Computed values

compound, system, theory, remark, result
bare (0001)-oriented ruthenium surface, "C atom (in C9H10O3Ru; bonded to O and Ru, and to 3 Ru of the surface) of reacted tricarbonyl(2,3-dimethylbutadiene)ruthenium (split into C8H10O2Ru (on Ru) and CO (on Ru)), coverage 0.99 per nm²", PBEsol ΔSCF on r²SCAN+rVV10 geometries, "its lab check passed, but had no case like this; other products may be lower", C 1s core-level binding energy relative to E_F (calibrated against one experimental peak) 285.34 eV
amorphous SiO2 bearing 4.1 silicon-bound CH3 groups per square nanometer, "C atom (in a molecule with no bond to the surface; bonded to N and 2 C; C-N 1.36 Å, C-C 1.39 to 1.41 Å) of intact adsorbed benzotriazole, coverage 0.69 per nm²", HSE06 ΔSCF on r²SCAN+rVV10 geometries, "its lab check passed, but had no case like this; one small patch, and a learned potential made the glass", C 1s XPS binding energy referred to the vacuum level of the surface before adsorption and calibrated to a single measured peak 290.54 eV